Simulation summary

At the PBEsol level, InKSe2 (I4/mcm) shows an average electron effective mass of 0.21 mₑ. At the PBE level, ZrLi2N2 (P-3m1) (+1.6% equibiaxial strain in (0001)) shows an average electron effective mass of 0.81 mₑ. According to GFN1-xTB (tight binding), TiSi3C4 (P-4m2) (-1% equibiaxial strain in (001)) (remark: doubtful) has an average electron effective mass of 5.03 mₑ. According to PBEsol, TiSiC2 (P-4m2) (+2% equibiaxial strain in (110)) (remark: doubtful: the gap is so narrow that the bands may be inverted) has an average electron effective mass of 0.47 mₑ. At the PBEsol level, AlIn2N3 (I-4m2) shows an average electron effective mass of 0.08 mₑ. At the LDA level, AlGa2P2As (I-4m2) (remark: doubtful) shows an average electron effective mass of 0.13 mₑ. At the PBEsol level, YRbS2 (R-3m) shows an average electron effective mass of 0.53 mₑ. According to PBEsol, zinc-blende BeTe has an average electron effective mass of 0.34 mₑ. When unstrained ZnO (P63mc) is measured, the electron mass is 0.26 m_e. At the r²SCAN level, ZnO (F-43m) (-2.4% uniaxial strain along [110]) shows an average electron effective mass of 0.18 mₑ. At the MS2 level, half-Heusler NiTiGe shows an average electron effective mass of 0.83 mₑ. According to r²SCAN, Li4I3Cl (Pm-3m) has an average electron effective mass of 0.40 mₑ. According to PBEsol, B3NP2 (Imm2) has an average electron effective mass of 0.38 mₑ. According to r²SCAN, antifluorite Li2Se (under uniaxial strain of -1.6% in the [001] direction) has an average electron effective mass of 0.38 mₑ. In the lab, unstrained CdF2 (Fm-3m) shows an electron mass of 0.4 m_e. According to PBEsol, cubic CdF2 (constrained to the CaF2 lattice) has an average electron effective mass of 0.37 mₑ. At the LDA level, AlN shows an average electron effective mass of 0.32 mₑ. In experiments on SiC (F-43m), the electron mass is 0.31 m_e (zincblende). At the r²SCAN level, 3C-SiC (F-43m) shows an average electron effective mass of 0.29 mₑ.